Within PBE, monoclinic PtCoGeSi [P2₁] is found to have a D(E) averaged from about 0.2 eV below to about 0.2 eV above E_F of 0.385 states/eV per atom.